Computed values

At the ωB97X-D3(BJ) level, the reactant complex of the gas-phase ligand exchange ReCl5 + AlI3 → ReCl4I + AlClI2 (triplet) shows a Re-Cl bond length (bond that breaks during the reaction) of 2.41 Å, a Mayer bond index of the Re-Cl bond that the reaction cleaves of 0.66, an Al-I bond length (bond that breaks during the reaction) of 2.47 Å, a Mayer bond index of the Al-I bond that the reaction cleaves of 1.11, a r(Re–I) for the bond made in the reaction of 4.19 Å and a Re-I Mayer bond order (bond formed by the reaction) of 0.06.

According to ωB97X-D3(BJ), the transition state of the gas-phase protolysis ReCl5 + N2H4 → Re(NH2NH)Cl4 + HCl (triplet path) has a length of the Re-Cl bond being cleaved of 2.57 Å, a MBO of the breaking Re–Cl bond of 0.53, a length of the H-N bond being cleaved of 1.31 Å, a MBO of the breaking H–N bond of 0.34, a r_Re–N (forming bond) of 2.07 Å and a Mayer bond order (MBO) of the Re–N bond being formed of 1.37.